Simulation summary

Calculations on a surface Cu atom (bonded to O, and to O of the adsorbate; 0.6 Å below the adsorbate-free surface's top heavy atom) beside intact adsorbed HCOOH on bare (111) face of Cu2O (surface coverage 0.81 nm⁻²) with r2SCAN+rVV10 (remark: another termination may be more stable; the surface is metastable, as it has a lower form; partly dissociated, with a bond stretched by over 18%; includes a rearrangement of the slab) yield a bond length Cu-O of 1.85 Å and a bond length Cu-O (to the adsorbate) of 1.85 Å.